DFT results

- aminated monoclinic-phase HfO2(001) surface with 3.8 nm⁻² bridging NH2 plus 3.8 nm⁻² bridging OH, band of the O-H stretch of hydrogen-bonded OH bonded to two Hf (the higher in wavenumber of 2 such; one mode per cell) at the reacting site after the step N-H* + HfCl4 → N-HfCl3* + HCl, A_cell = 1.1 nm²: r²SCAN+rVV10 (remark: not checked against measurements; the product may have lower forms) per-cell infrared absorption intensity for light polarized normal to the surface 1.0 km/mol